Compound  System  Functional  Remark  d_min(Ar–Se), q = +2 [Å]
monoclinic As2Se3  argon in an interstitial position  DD-RSH-CAM  the guest may have taken a host atom's site  3.28